DFT results

r2SCAN+rVV10 predicts that Nb substituting for V in HfVF6 (space group Fm-3m) (1 in 4) (remark: doubtful: a missing or small moment may come from starting with too little spin, or none) has a net spin magnetic moment per cell of 6 μ_B.

DFT-r2SCAN predicts that the neutral point defect Li_i in trigonal Ba2MgF6 (space group P-3m1, no. 164) (27-atom cell) (remark: doubtful) has a net spin magnetic moment per cell of 0.170 μ_B and a maximum spin magnetic moment on a single atom of 0.010 μ_B.

DFT-r2SCAN gives the point defect Co_Mo in scheelite-type barium molybdate (space group I41/a, no. 88) (1 in 4) a net spin magnetic moment per cell of 3 μ_B and a maximum spin magnetic moment on a single atom of 1.688 μ_B.

DFT-PBEsol gives Ir substituting for Zn in ZnO2 (space group Pa-3) (1 in 8) a net spin magnetic moment per cell of 1 μ_B and a maximum spin magnetic moment on a single atom of 0.078 μ_B.

DFT-PBEsol predicts that the point defect I_Te (next to 2 In, 1 La and 3 Sr) in monoclinic Sr2LaInTe4 (space group P2/m, no. 10) (1 in 16) (remark: doubtful) has a net spin magnetic moment per cell of 0.316 μ_B and a maximum spin magnetic moment on a single atom of 0.026 μ_B.

PBEsol+D3 gives the neutral point defect In_P (next to 1 Al, 2 Ga and 1 In) in monoclinic ordered In0.5Ga0.25Al0.25P (space group Pc, no. 7) (32-atom cell) (remark: doubtful: the moment doesn't fit the electron count, so bands are partly filled on this k-mesh) a net spin magnetic moment per cell of 0.703 μ_B and a maximum spin magnetic moment on a single atom of 0.061 μ_B.

vdW-DF2 gives the neutral point defect V_N (site 1 of 3) in rhombohedral Ga4Al2N5P (space group R3, no. 146) (24-atom cell) a net spin magnetic moment per cell of 0.998 μ_B and a maximum spin magnetic moment on a single atom of 0.070 μ_B.

DFT (LDA) predicts that the neutral point defect Se_Ga (next to 1 Al and 3 Te) in trigonal ordered Ga0.5Al0.5Te0.5Se0.5 (space group P3m1, no. 156) (48-atom cell) (remark: doubtful: the moment doesn't fit the electron count, so bands are partly filled on this k-mesh) has a net spin magnetic moment per cell of 0.873 μ_B and a maximum spin magnetic moment on a single atom of 0.399 μ_B.

r2SCAN+D3(BJ) gives the point defect As_O (4-fold site) in cubic indium disilicate (In2Si2O7) (space group Fd-3m, no. 227) (1 in 28) a net spin magnetic moment per cell of 1 μ_B and a maximum spin magnetic moment on a single atom of 0.215 μ_B.

DFT (LDA) gives the point defect P_O (site 2 of 3) in monoclinic Sr2Sn3O8 (space group C2/m, no. 12) (1 in 16) a net spin magnetic moment per cell of 0.998 μ_B and a maximum spin magnetic moment on a single atom of 0.342 μ_B.

GAM gives the point defect Si_P in monoclinic K2P2O5F2 (space group C2/c, no. 15) (1 in 8) a net spin magnetic moment per cell of 1 μ_B and a maximum spin magnetic moment on a single atom of 0.445 μ_B.

DFT-PBEsol predicts that the neutral point defect Mg_i in monoclinic magnesium metavanadate (MgV2O6) (space group C2/m, no. 12) (27-atom cell) has a net spin magnetic moment per cell of 2 μ_B.

vdW-DF2 gives Ir substituting for Sn in pyrite-type SnO2 (space group Pa-3) (1 in 8) a net spin magnetic moment per cell of 1.032 μ_B and a maximum spin magnetic moment on a single atom of 0.612 μ_B.

DFT-PBEsol gives the neutral point defect C_Cl (site 1 of 3) in tetragonal Sr6CSeCl6 (space group P4/mmm, no. 123) (28-atom cell) a net spin magnetic moment per cell of 3 μ_B and a maximum spin magnetic moment on a single atom of 0.434 μ_B.

TM gives the point defect Rh_Zn in zincblende zinc sulphide (space group F-43m, no. 216) (12.5% Rh) a net spin magnetic moment per cell of 2.996 μ_B and a maximum spin magnetic moment on a single atom of 1.729 μ_B.

DFT-PBEsol gives the point defect Zn_Fe in calcite-type iron borate (1 in 8) a net spin magnetic moment per cell of 3.999 μ_B and a maximum spin magnetic moment on a single atom of 3.773 μ_B.